Relaxed structures from a DFT study of Ta(NH2)Cp(CO)2 adsorbed on N-terminated ε-TaN(10-11)

They can include metastable forms and reference structures, such as a clean host or a free molecule. Learned potentials proposed many of the starting structures, and made any amorphous part.

A slab (C7H7N85O2Ta85), relaxed in rev-vdW-DF2 with the first 98 atoms held:
186
Lattice="14.9646 0 0 -5.2147 13.088 0 0 0 27.5" pbc="T T F"
N 11.251 1.442 6
N 1.955 3.312 6
N 7.623 5.182 6
N -1.673 7.051 6
N 3.996 8.921 6
N 9.664 10.791 6
N 0.368 12.661 6
Ta 7.607 0.112 6.553
Ta 13.276 1.981 6.553
Ta 3.98 3.851 6.553
Ta 9.648 5.721 6.553
Ta 0.352 7.59 6.553
Ta 6.02 9.46 6.553
Ta -3.276 11.33 6.553
N 3.023 0.073 6.961
Ta 1.599 1.541 6.961
N 8.692 1.943 6.961
Ta 7.267 3.411 6.961
N -0.604 3.812 6.961
Ta -2.029 5.281 6.961
N 5.064 5.682 6.961
Ta 3.64 7.15 6.961
N 10.732 7.552 6.961
Ta 9.308 9.02 6.961
N 1.436 9.422 6.961
Ta 0.012 10.89 6.961
N 7.105 11.291 6.961
Ta 5.68 12.76 6.961
Ta 4.886 1.101 7.369
Ta 10.555 2.971 7.369
Ta 1.259 4.841 7.369
Ta 6.927 6.711 7.369
Ta -2.369 8.58 7.369
Ta 3.3 10.45 7.369
Ta 8.968 12.32 7.369
N -0.182 1.239 7.922
N 5.487 3.109 7.922
N 11.155 4.979 7.922
N 1.859 6.848 7.922
N 7.527 8.718 7.922
N -1.769 10.588 7.922
N 3.9 12.457 7.922
N 6.716 0.673 8.447
N 12.385 2.542 8.447
N 3.089 4.412 8.447
N 8.757 6.282 8.447
N -0.539 8.151 8.447
N 5.129 10.021 8.447
N -4.167 11.891 8.447
Ta 8.741 1.212 9
Ta -0.555 3.081 9
Ta 5.113 4.951 9
Ta 10.782 6.821 9
Ta 1.486 8.69 9
Ta 7.154 10.56 9
Ta -2.142 12.43 9
Ta 12.029 0.772 9.408
N 4.157 1.173 9.408
Ta 2.733 2.641 9.408
N 9.826 3.043 9.408
Ta 8.401 4.511 9.408
N 0.529 4.912 9.408
Ta -0.895 6.381 9.408
N 6.198 6.782 9.408
Ta 4.773 8.251 9.408
N -3.098 8.652 9.408
Ta 10.442 10.12 9.408
N 2.57 10.521 9.408
Ta 1.146 11.99 9.408
N 8.239 12.391 9.408
Ta 0.352 0.332 9.816
Ta 6.02 2.201 9.816
Ta 11.689 4.071 9.816
Ta 2.393 5.941 9.816
Ta 8.061 7.811 9.816
Ta -1.235 9.68 9.816
Ta 4.433 11.55 9.816
N 10.248 0.469 10.369
N 0.952 2.339 10.369
N 6.62 4.209 10.369
N 12.289 6.078 10.369
N 2.993 7.948 10.369
N 8.661 9.818 10.369
N -0.635 11.688 10.369
N 7.85 1.772 10.894
N -1.446 3.642 10.894
N 4.223 5.512 10.894
N 9.891 7.382 10.894
N 0.595 9.251 10.894
N 6.263 11.121 10.894
N -3.033 12.991 10.894
Ta 4.206 0.442 11.447
Ta 9.875 2.312 11.447
Ta 0.579 4.181 11.447
Ta 6.247 6.051 11.447
Ta -3.049 7.921 11.447
Ta 2.619 9.79 11.447
Ta 8.288 11.66 11.447
N 5.293 2.276 11.846
Ta -3.37 11.218 11.847
N 14.592 0.393 11.86
Ta 13.176 1.866 11.856
Ta 3.876 3.739 11.852
N 10.965 4.132 11.859
Ta 9.554 5.601 11.851
N 1.673 6 11.856
Ta 0.264 7.476 11.855
N 7.338 7.876 11.86
Ta 5.928 9.353 11.86
N -1.956 9.745 11.857
N 3.697 11.616 11.87
Ta 2.283 13.086 11.86
Ta 1.481 1.42 12.273
Ta 7.158 3.301 12.266
Ta 12.82 5.172 12.265
Ta 3.529 7.039 12.272
Ta 9.202 8.907 12.265
Ta -0.11 10.798 12.261
Ta 5.568 12.634 12.273
N 11.37 1.563 12.783
N 2.091 3.441 12.796
N 7.767 5.313 12.795
N -1.524 7.185 12.794
N 4.14 9.065 12.827
N 9.819 10.922 12.798
N 0.48 12.807 12.78
N 3.304 0.971 13.344
N 8.965 2.801 13.346
N -0.327 4.711 13.326
N 5.35 6.584 13.332
N 11.027 8.428 13.322
N 1.679 10.304 13.324
N 7.432 12.191 13.33
Ta 5.4 1.6 13.908
Ta 11.055 3.445 13.934
Ta 1.75 5.339 13.938
Ta 7.432 7.211 13.94
Ta -1.86 9.092 13.929
Ta 9.489 12.765 13.939
Ta 3.707 10.914 13.996
N 0.753 1.536 14.344
Ta -0.726 2.921 14.259
N 6.429 3.437 14.317
Ta 4.929 4.78 14.272
N 12.108 5.291 14.323
Ta 10.611 6.637 14.275
N 2.833 7.15 14.346
Ta 1.318 8.486 14.271
N 8.51 9.018 14.33
Ta 7.056 10.407 14.294
N -0.847 10.916 14.304
Ta -2.333 12.25 14.261
N 4.848 12.695 14.288
Ta 8.609 1.057 14.401
Ta 11.959 0.69 14.634
Ta 2.634 2.618 14.604
Ta 8.333 4.475 14.596
Ta -0.963 6.349 14.591
Ta 4.734 8.193 14.591
Ta 10.402 10.041 14.596
Ta 1.056 11.939 14.651
N 6.768 0.727 15.142
N 12.509 2.574 15.145
N -0.432 8.174 15.149
N 3.179 4.431 15.166
N 8.859 6.298 15.162
N 5.276 10.044 15.247
N -4.05 11.861 15.17
C 2.681 10.961 15.8
O 8.289 12.915 15.837
C 7.182 12.148 16.007
N 9.226 0.499 16.535
Ta 5.281 11.719 16.468
O 1.657 11.141 16.555
H 9.728 1.281 16.968
H 8.368 0.383 17.09
H 3.89 9.286 17.87
H 6.6 9.327 17.91
C 4.518 10.116 18.187
C 5.941 10.141 18.206
C 4.05 11.383 18.6
H 3.007 11.682 18.648
C 6.352 11.42 18.672
H 7.377 11.759 18.785
C 5.189 12.194 18.89
H 10.384 0.143 19.218

A slab (C7H7N85O2Ta85), relaxed in rev-vdW-DF2 with the first 98 atoms held:
186
Lattice="14.9646 0 0 -5.2147 13.088 0 0 0 27.5" pbc="T T F"
N 11.251 1.442 6
N 1.955 3.312 6
N 7.623 5.182 6
N -1.673 7.051 6
N 3.996 8.921 6
N 9.664 10.791 6
N 0.368 12.661 6
Ta 7.607 0.112 6.553
Ta 13.276 1.981 6.553
Ta 3.98 3.851 6.553
Ta 9.648 5.721 6.553
Ta 0.352 7.59 6.553
Ta 6.02 9.46 6.553
Ta -3.276 11.33 6.553
N 3.023 0.073 6.961
Ta 1.599 1.541 6.961
N 8.692 1.943 6.961
Ta 7.267 3.411 6.961
N -0.604 3.812 6.961
Ta -2.029 5.281 6.961
N 5.064 5.682 6.961
Ta 3.64 7.15 6.961
N 10.732 7.552 6.961
Ta 9.308 9.02 6.961
N 1.436 9.422 6.961
Ta 0.012 10.89 6.961
N 7.105 11.291 6.961
Ta 5.68 12.76 6.961
Ta 4.886 1.101 7.369
Ta 10.555 2.971 7.369
Ta 1.259 4.841 7.369
Ta 6.927 6.711 7.369
Ta -2.369 8.58 7.369
Ta 3.3 10.45 7.369
Ta 8.968 12.32 7.369
N -0.182 1.239 7.922
N 5.487 3.109 7.922
N 11.155 4.979 7.922
N 1.859 6.848 7.922
N 7.527 8.718 7.922
N -1.769 10.588 7.922
N 3.9 12.457 7.922
N 6.716 0.673 8.447
N 12.385 2.542 8.447
N 3.089 4.412 8.447
N 8.757 6.282 8.447
N -0.539 8.151 8.447
N 5.129 10.021 8.447
N -4.167 11.891 8.447
Ta 8.741 1.212 9
Ta -0.555 3.081 9
Ta 5.113 4.951 9
Ta 10.782 6.821 9
Ta 1.486 8.69 9
Ta 7.154 10.56 9
Ta -2.142 12.43 9
Ta 12.029 0.772 9.408
N 4.157 1.173 9.408
Ta 2.733 2.641 9.408
N 9.826 3.043 9.408
Ta 8.401 4.511 9.408
N 0.529 4.912 9.408
Ta -0.895 6.381 9.408
N 6.198 6.782 9.408
Ta 4.773 8.251 9.408
N -3.098 8.652 9.408
Ta 10.442 10.12 9.408
N 2.57 10.521 9.408
Ta 1.146 11.99 9.408
N 8.239 12.391 9.408
Ta 0.352 0.332 9.816
Ta 6.02 2.201 9.816
Ta 11.689 4.071 9.816
Ta 2.393 5.941 9.816
Ta 8.061 7.811 9.816
Ta -1.235 9.68 9.816
Ta 4.433 11.55 9.816
N 10.248 0.469 10.369
N 0.952 2.339 10.369
N 6.62 4.209 10.369
N 12.289 6.078 10.369
N 2.993 7.948 10.369
N 8.661 9.818 10.369
N -0.635 11.688 10.369
N 7.85 1.772 10.894
N -1.446 3.642 10.894
N 4.223 5.512 10.894
N 9.891 7.382 10.894
N 0.595 9.251 10.894
N 6.263 11.121 10.894
N -3.033 12.991 10.894
Ta 4.206 0.442 11.447
Ta 9.875 2.312 11.447
Ta 0.579 4.181 11.447
Ta 6.247 6.051 11.447
Ta -3.049 7.921 11.447
Ta 2.619 9.79 11.447
Ta 8.288 11.66 11.447
Ta 7.495 0.003 11.844
Ta 9.569 5.601 11.848
Ta 0.258 7.474 11.847
Ta 5.886 9.331 11.822
N -1.96 9.737 11.849
Ta -3.373 11.214 11.848
N 3.698 11.632 11.832
N 14.587 0.381 11.879
Ta 13.183 1.861 11.862
N 5.297 2.266 11.855
Ta 3.889 3.742 11.861
N 10.977 4.12 11.854
N 1.677 6.008 11.866
N 7.324 7.879 11.869
Ta 1.471 1.415 12.279
Ta 7.161 3.3 12.266
Ta 12.833 5.159 12.257
Ta 3.536 7.053 12.285
Ta 9.197 8.908 12.295
Ta -0.1 10.776 12.257
Ta 5.557 12.665 12.259
N 11.39 1.564 12.804
N 2.095 3.44 12.805
N 7.779 5.316 12.807
N -1.53 7.172 12.789
N 4.086 9.059 12.759
N 9.812 10.938 12.8
N 0.498 12.795 12.792
N 3.302 0.974 13.33
N 8.98 2.827 13.321
N -0.309 4.701 13.319
N 1.701 10.311 13.322
N 7.35 12.187 13.331
N 5.379 6.584 13.431
N 11.04 8.448 13.377
Ta 5.372 1.607 13.934
Ta 11.085 3.423 13.926
Ta 1.762 5.358 13.94
Ta -1.85 9.069 13.923
Ta 3.726 10.986 13.885
Ta 7.468 7.209 14.008
Ta 9.46 12.725 13.969
Ta 10.667 6.583 14.218
Ta 6.837 10.377 14.226
Ta -2.268 12.243 14.241
Ta 8.531 1.051 14.27
N 0.742 1.522 14.332
Ta -0.717 2.911 14.257
N 6.451 3.405 14.322
Ta 4.942 4.742 14.271
N 12.153 5.229 14.319
N 2.784 7.185 14.32
Ta 1.292 8.518 14.268
N 8.475 9.055 14.34
N -0.794 10.874 14.315
N 4.828 12.807 14.309
Ta 11.929 0.66 14.63
Ta 2.648 2.61 14.598
Ta 8.377 4.448 14.584
Ta -0.952 6.332 14.584
Ta 1.057 11.968 14.591
Ta 4.693 8.249 14.667
Ta 10.427 10.085 14.707
N 5.067 10.17 15.108
N 6.785 0.702 15.17
N 12.525 2.509 15.152
N 3.186 4.426 15.156
N 8.965 6.253 15.155
N -0.457 8.161 15.169
N -3.964 11.93 15.158
C 8.36 11.288 15.607
O 8.253 12.678 15.813
C 6.613 8.091 15.87
H 10.296 7.726 16.416
O 5.448 7.676 16.457
N 10.239 8.756 16.482
Ta 8.179 9.405 16.581
H 10.878 9.023 17.238
H 5.437 9.784 17.85
H 7.08 11.935 17.934
C 6.465 9.799 18.201
C 7.333 10.919 18.223
C 7.208 8.663 18.65
H 6.823 7.648 18.707
C 8.617 10.483 18.674
H 9.498 11.112 18.775
C 8.524 9.09 18.956
H 9.332 8.453 19.306

A slab (C7H7N85O2Ta85), relaxed in rev-vdW-DF2 with the first 98 atoms held:
186
Lattice="14.9646 0 0 -5.2147 13.088 0 0 0 27.5" pbc="T T F"
N 11.251 1.442 6
N 1.955 3.312 6
N 7.623 5.182 6
N -1.673 7.051 6
N 3.996 8.921 6
N 9.664 10.791 6
N 0.368 12.661 6
Ta 7.607 0.112 6.553
Ta 13.276 1.981 6.553
Ta 3.98 3.851 6.553
Ta 9.648 5.721 6.553
Ta 0.352 7.59 6.553
Ta 6.02 9.46 6.553
Ta -3.276 11.33 6.553
N 3.023 0.073 6.961
Ta 1.599 1.541 6.961
N 8.692 1.943 6.961
Ta 7.267 3.411 6.961
N -0.604 3.812 6.961
Ta -2.029 5.281 6.961
N 5.064 5.682 6.961
Ta 3.64 7.15 6.961
N 10.732 7.552 6.961
Ta 9.308 9.02 6.961
N 1.436 9.422 6.961
Ta 0.012 10.89 6.961
N 7.105 11.291 6.961
Ta 5.68 12.76 6.961
Ta 4.886 1.101 7.369
Ta 10.555 2.971 7.369
Ta 1.259 4.841 7.369
Ta 6.927 6.711 7.369
Ta -2.369 8.58 7.369
Ta 3.3 10.45 7.369
Ta 8.968 12.32 7.369
N -0.182 1.239 7.922
N 5.487 3.109 7.922
N 11.155 4.979 7.922
N 1.859 6.848 7.922
N 7.527 8.718 7.922
N -1.769 10.588 7.922
N 3.9 12.457 7.922
N 6.716 0.673 8.447
N 12.385 2.542 8.447
N 3.089 4.412 8.447
N 8.757 6.282 8.447
N -0.539 8.151 8.447
N 5.129 10.021 8.447
N -4.167 11.891 8.447
Ta 8.741 1.212 9
Ta -0.555 3.081 9
Ta 5.113 4.951 9
Ta 10.782 6.821 9
Ta 1.486 8.69 9
Ta 7.154 10.56 9
Ta -2.142 12.43 9
Ta 12.029 0.772 9.408
N 4.157 1.173 9.408
Ta 2.733 2.641 9.408
N 9.826 3.043 9.408
Ta 8.401 4.511 9.408
N 0.529 4.912 9.408
Ta -0.895 6.381 9.408
N 6.198 6.782 9.408
Ta 4.773 8.251 9.408
N -3.098 8.652 9.408
Ta 10.442 10.12 9.408
N 2.57 10.521 9.408
Ta 1.146 11.99 9.408
N 8.239 12.391 9.408
Ta 0.352 0.332 9.816
Ta 6.02 2.201 9.816
Ta 11.689 4.071 9.816
Ta 2.393 5.941 9.816
Ta 8.061 7.811 9.816
Ta -1.235 9.68 9.816
Ta 4.433 11.55 9.816
N 10.248 0.469 10.369
N 0.952 2.339 10.369
N 6.62 4.209 10.369
N 12.289 6.078 10.369
N 2.993 7.948 10.369
N 8.661 9.818 10.369
N -0.635 11.688 10.369
N 7.85 1.772 10.894
N -1.446 3.642 10.894
N 4.223 5.512 10.894
N 9.891 7.382 10.894
N 0.595 9.251 10.894
N 6.263 11.121 10.894
N -3.033 12.991 10.894
Ta 4.206 0.442 11.447
Ta 9.875 2.312 11.447
Ta 0.579 4.181 11.447
Ta 6.247 6.051 11.447
Ta -3.049 7.921 11.447
Ta 2.619 9.79 11.447
Ta 8.288 11.66 11.447
N 5.294 2.272 11.846
Ta -3.372 11.218 11.849
Ta 7.497 0.002 11.864
N 14.591 0.39 11.864
Ta 13.181 1.867 11.853
Ta 3.879 3.739 11.852
N 10.963 4.135 11.86
Ta 9.551 5.603 11.854
N 1.676 6.003 11.86
Ta 0.263 7.476 11.853
N 7.337 7.872 11.853
Ta 5.927 9.351 11.858
N -1.956 9.746 11.858
N 3.698 11.624 11.858
Ta 1.48 1.418 12.274
Ta 7.159 3.297 12.265
Ta 12.819 5.174 12.265
Ta 3.538 7.048 12.281
Ta 9.208 8.904 12.264
Ta -0.11 10.799 12.261
Ta 5.576 12.644 12.26
N 11.378 1.574 12.777
N 2.092 3.44 12.797
N 7.764 5.309 12.797
N -1.524 7.185 12.794
N 4.135 9.06 12.824
N 9.817 10.92 12.803
N 0.482 12.802 12.788
N 3.302 0.969 13.344
N 8.964 2.795 13.348
N -0.323 4.714 13.325
N 11.031 8.428 13.323
N 1.675 10.302 13.325
N 7.429 12.195 13.344
N 5.356 6.594 13.378
Ta 5.394 1.594 13.91
Ta 11.053 3.446 13.935
Ta 1.752 5.343 13.937
Ta 7.449 7.203 13.928
Ta -1.861 9.091 13.928
Ta 3.694 10.913 13.927
Ta 9.486 12.764 13.947
Ta 7.078 10.383 14.249
N 0.756 1.532 14.347
Ta -0.713 2.924 14.256
N 6.431 3.421 14.311
Ta 4.933 4.764 14.259
N 12.106 5.293 14.322
Ta 10.611 6.639 14.28
N 2.817 7.162 14.329
Ta 1.305 8.488 14.264
N 8.526 8.992 14.327
N -0.838 10.914 14.311
Ta -2.329 12.25 14.265
N 4.858 12.718 14.284
Ta 8.595 1.067 14.419
Ta 11.963 0.717 14.633
Ta 2.635 2.616 14.604
Ta 8.333 4.463 14.598
Ta -0.965 6.349 14.592
Ta 10.409 10.04 14.601
Ta 4.713 8.195 14.685
Ta 1.066 11.932 14.661
N 6.761 0.734 15.147
N 12.518 2.585 15.138
N 5.291 10.1 15.101
N 3.186 4.43 15.161
N 8.856 6.288 15.165
N -0.439 8.172 15.153
N -4.046 11.862 15.172
C 2.784 11.067 15.803
O 8.263 12.915 15.884
Ta 5.197 11.8 16.211
C 7.137 12.255 16.168
O 1.762 11.275 16.569
N 9.191 0.404 16.727
H 4.104 7.061 17.037
H 9.613 1.237 17.143
H 6.815 7.37 17.106
C 4.638 8.018 17.11
H 8.268 0.264 17.152
C 6.076 8.146 17.294
C 4.044 9.2 17.628
H 2.978 9.376 17.748
C 6.335 9.394 17.845
C 5.081 10.094 18.018
H 7.314 9.789 18.107
H 4.927 10.924 18.722

A slab (C7H7N85O2Ta85), relaxed in rev-vdW-DF2 with the first 98 atoms held:
186
Lattice="14.9646 0 0 -5.2147 13.088 0 0 0 27.5" pbc="T T F"
N 11.251 1.442 6
N 1.955 3.312 6
N 7.623 5.182 6
N -1.673 7.051 6
N 3.996 8.921 6
N 9.664 10.791 6
N 0.368 12.661 6
Ta 7.607 0.112 6.553
Ta 13.276 1.981 6.553
Ta 3.98 3.851 6.553
Ta 9.648 5.721 6.553
Ta 0.352 7.59 6.553
Ta 6.02 9.46 6.553
Ta -3.276 11.33 6.553
N 3.023 0.073 6.961
Ta 1.599 1.541 6.961
N 8.692 1.943 6.961
Ta 7.267 3.411 6.961
N -0.604 3.812 6.961
Ta -2.029 5.281 6.961
N 5.064 5.682 6.961
Ta 3.64 7.15 6.961
N 10.732 7.552 6.961
Ta 9.308 9.02 6.961
N 1.436 9.422 6.961
Ta 0.012 10.89 6.961
N 7.105 11.291 6.961
Ta 5.68 12.76 6.961
Ta 4.886 1.101 7.369
Ta 10.555 2.971 7.369
Ta 1.259 4.841 7.369
Ta 6.927 6.711 7.369
Ta -2.369 8.58 7.369
Ta 3.3 10.45 7.369
Ta 8.968 12.32 7.369
N -0.182 1.239 7.922
N 5.487 3.109 7.922
N 11.155 4.979 7.922
N 1.859 6.848 7.922
N 7.527 8.718 7.922
N -1.769 10.588 7.922
N 3.9 12.457 7.922
N 6.716 0.673 8.447
N 12.385 2.542 8.447
N 3.089 4.412 8.447
N 8.757 6.282 8.447
N -0.539 8.151 8.447
N 5.129 10.021 8.447
N -4.167 11.891 8.447
Ta 8.741 1.212 9
Ta -0.555 3.081 9
Ta 5.113 4.951 9
Ta 10.782 6.821 9
Ta 1.486 8.69 9
Ta 7.154 10.56 9
Ta -2.142 12.43 9
Ta 12.029 0.772 9.408
N 4.157 1.173 9.408
Ta 2.733 2.641 9.408
N 9.826 3.043 9.408
Ta 8.401 4.511 9.408
N 0.529 4.912 9.408
Ta -0.895 6.381 9.408
N 6.198 6.782 9.408
Ta 4.773 8.251 9.408
N -3.098 8.652 9.408
Ta 10.442 10.12 9.408
N 2.57 10.521 9.408
Ta 1.146 11.99 9.408
N 8.239 12.391 9.408
Ta 0.352 0.332 9.816
Ta 6.02 2.201 9.816
Ta 11.689 4.071 9.816
Ta 2.393 5.941 9.816
Ta 8.061 7.811 9.816
Ta -1.235 9.68 9.816
Ta 4.433 11.55 9.816
N 10.248 0.469 10.369
N 0.952 2.339 10.369
N 6.62 4.209 10.369
N 12.289 6.078 10.369
N 2.993 7.948 10.369
N 8.661 9.818 10.369
N -0.635 11.688 10.369
N 7.85 1.772 10.894
N -1.446 3.642 10.894
N 4.223 5.512 10.894
N 9.891 7.382 10.894
N 0.595 9.251 10.894
N 6.263 11.121 10.894
N -3.033 12.991 10.894
Ta 4.206 0.442 11.447
Ta 9.875 2.312 11.447
Ta 0.579 4.181 11.447
Ta 6.247 6.051 11.447
Ta -3.049 7.921 11.447
Ta 2.619 9.79 11.447
Ta 8.288 11.66 11.447
Ta 13.181 1.869 11.847
N 1.665 6.016 11.846
Ta 7.515 0.004 11.86
N 14.596 0.396 11.857
N 5.284 2.268 11.87
Ta 3.87 3.738 11.86
N 10.964 4.132 11.86
Ta 9.548 5.606 11.856
Ta 0.249 7.478 11.852
N 7.337 7.871 11.859
Ta 5.926 9.34 11.851
N -1.955 9.739 11.856
Ta -3.364 11.215 11.855
N 3.71 11.616 11.86
Ta 1.477 1.449 12.261
Ta 7.155 3.285 12.274
Ta 12.818 5.159 12.273
Ta 3.531 7.04 12.266
Ta 9.192 8.912 12.265
Ta -0.099 10.779 12.272
Ta 5.575 12.647 12.265
N 11.407 1.573 12.799
N 2.067 3.458 12.781
N 7.742 5.303 12.783
N -1.537 7.18 12.796
N 4.14 9.053 12.795
N 9.813 10.925 12.794
N 0.513 12.805 12.827
N 3.266 0.955 13.324
N 9.018 2.842 13.33
N -0.324 4.711 13.344
N 5.338 6.54 13.346
N 11.01 8.45 13.326
N 1.722 10.323 13.332
N 7.399 12.168 13.322
Ta 11.076 3.416 13.939
Ta 1.772 5.34 13.908
Ta 7.427 7.184 13.934
Ta -1.877 9.078 13.938
Ta 3.804 10.95 13.94
Ta 9.477 12.831 13.929
Ta 5.294 1.566 13.996
Ta 8.643 1.058 14.294
N 0.74 1.567 14.304
Ta -0.745 2.902 14.261
N 6.435 3.346 14.289
N 12.09 5.276 14.344
Ta 10.611 6.66 14.259
N 2.802 7.176 14.317
Ta 1.301 8.52 14.272
N 8.48 9.03 14.323
Ta 6.983 10.377 14.275
N -0.795 10.89 14.346
Ta -2.31 12.226 14.271
N 4.882 12.757 14.33
Ta 4.982 4.796 14.401
Ta 11.989 0.693 14.596
Ta 8.332 4.43 14.634
Ta -0.994 6.358 14.604
Ta 4.706 8.214 14.596
Ta 10.374 10.088 14.591
Ta 1.107 11.932 14.591
Ta 2.642 2.59 14.652
N 3.14 4.467 15.142
N 8.881 6.313 15.145
N -4.06 11.913 15.149
N 6.863 0.695 15.247
N 12.502 2.513 15.169
N -0.449 8.17 15.166
N 5.231 10.037 15.162
C 4.268 1.613 15.8
O 9.876 3.566 15.837
C 8.769 2.799 16.007
Ta 6.869 2.371 16.467
N 5.598 4.238 16.535
O 3.245 1.794 16.556
H 6.099 5.02 16.97
H 4.739 4.122 17.088
H 2.935 13.041 17.901
H 0.224 13.051 17.878
C 6.084 0.78 18.191
C 7.508 0.778 18.201
C 5.645 2.055 18.607
C 7.946 2.048 18.665
H 4.607 2.374 18.662
H 8.978 2.367 18.772
C 6.8 2.846 18.89
H 6.803 3.882 19.218
